A Ta substitutional on Ti in TiMo4 (R-3m, no. 166) (on 1 of 7 sublattice sites) was studied in HSE06, where its substitution energy equals -0.01 eV.

Within PBEsol, a neutral Nb-on-Zr antisite defect in ZrTi3NbN5 (R3m, no. 160) (periodic cell with 40 atoms) (remark: doubtful: the cell isn't fully relaxed) is found to have a density of states within about 0.4 eV of the Fermi energy of 0.411 states/eV per atom.

Within PBEsol, the neutral B vacancy in TaFeB4 (P6/mmm, no. 191) (periodic cell with 24 atoms) is found to have a density of states within about 0.4 eV of the Fermi energy of 0.451 states/eV per atom.

Al substituting for Zn (site 4 of 5) in Sr2PtZn7 (C222) (1 in 21) was studied in PBEsol (remark: doubtful), where its substitution energy equals -0.01 eV.